DFT results

Within r²SCAN+rVV10, Cu2CrSe4 (P-42m) is found to have a bulk modulus K of 30 GPa.
Within r²SCAN, against HSE06's band edges, indium incorporated on the vanadium sublattice in zinc vanadium oxide (Zn₄V₂O₉) (P2₁, No. 4) is found to have a photon energy ħω_max at the maximum of the defect emission band of 1.91 eV and a classical carrier capture barrier ΔEb of 1.09 eV.
Within DFT-r2SCAN, intermetallic SrPd₂Ag₃ (112̄1) (P6/mmm, No. 191) is found to have a work function Φ of 3.81 eV.
Within DFT-r2SCAN, Ba4PtO6 (R-3c) is found to have a ρ of 7.25 g/cm3, a formation energy ΔEcp relative to the most competing phases of -27 meV per atom and an E_coh per atom of 5.17 eV atom⁻¹.
Within DFT-HSE06, Ti(CO3)2 (P21/c) is found to have a computed energy gap of 3.53 eV.
Within r²SCAN+rVV10, intermetallic Fe₉Co₇ (Pm3̄m, No. 221) is found to have a heat of formation of -0.21 eV atom⁻¹.
Within DFT-r2SCAN, silver copper aluminum sulfide (AgCuAl₂S₄) (I4̄2m, No. 121) is found to have an average volume per atom of 19.7 Å3/atom.
Within DFT-r2SCAN, europium gallium germanide (EuGaGe) (P6₃/mmc, No. 194) is found to have an elongation of the Wulff shape of 1, a Wulff shape flatness of 1.02, a largest {hkl} Wulff area fraction of 92 %, an average surface energy of the equilibrium crystal shape of 0.77 J/m², an energy of formation of a 5 nm nanocrystal of -0.559 eV atom⁻¹ and a particle sphericity from the Wulff construction of 0.91.